Simulation summary

Formula	Space group	System	Functional	Result
TlGeAsO6	P321	-	hybrid DFT (HSE06)	calculated band gap 2.33 eV
Tl2TiO3	Pnma	start: r²SCAN	GW (G0W0 from r2SCAN)	calculated band gap 3.10 eV
Na17CaMg18RhBi17	P4mm	-	hybrid DFT (HSE06)	calculated band gap 0.00 eV
pyrochlore Y2Ru2O7	-	-	a search for hops corrected in HSE06 (with a learned potential, which alone relaxed some or all structures)	migration barrier for interstitial Cu along the easiest path, by HSE06 2.16 eV